Simulation summary

PBE gives Al2MnTe4 (I-42m, tetragonal) a net moment of 0.00 μB/atom. PBE gives RuTiSr2O6 (I4/m, tetragonal) (biaxially strained by -3.6% in the (100) plane) (remark: doubtful) a net moment of 0.20 μB/atom. PBE gives chromium vanadate (P-42_1m, tetragonal) (biaxially strained by -2.4% in the (100) plane) a net moment of 0.50 μB/atom. PBEsol predicts that Ga2FeTe4 (P-42m, tetragonal) (biaxially strained by +3% in the (001) plane) (remark: not the ground state) has a net moment of 0.55 μB/atom. PBEsol predicts that Mn2SeTe (P-6m2, hexagonal) (-2.4% uniaxial strain parallel to [0001]) has a net moment of 0.00 μB/atom. MS2 predicts that manganese arsenide (Pnma, orthorhombic) has a net moment of 0.88 μB/atom. Experiment gives MnAs (NiAs type, P63/mmc) a saturation moment per atom of 1.7 μB (extrapolated to 0 K, magnetization). PBE gives Cu3Co (Cmmm, orthorhombic) (+2% uniaxial strain parallel to [100]) a net moment of 0.33 μB/atom. PBEsol predicts that CuCo (P-6m2, hexagonal) has a net moment of 0.83 μB/atom.